the gas-phase reaction Sn(iPr)(NMe2)3 → Sn(iPr)(NMe2)2 + NMe2 was studied in a collision-limit estimate on r2SCAN-D4//PBE0-D3(BJ) (remark: not checked against measurements), where its upper bound on log10(k∞/s⁻¹) at 200 °C equals -1.6, its upper bound on log10(k∞/s⁻¹) at 300 °C equals 2.2 and its upper bound on log10(k∞/s⁻¹) at 400 °C equals 5.0. Within a collision-limit estimate on PBE0-D3(BJ), the gas-phase reaction GeCl2(OiPr)2 → GeCl2(OiPr) + OiPr (remark: not checked against measurements) is found to have an upper bound on log10(k∞/s⁻¹) at 200 °C of -17.7, an upper bound on log10(k∞/s⁻¹) at 300 °C of -11.0 and an upper bound on log10(k∞/s⁻¹) at 400 °C of -6.3.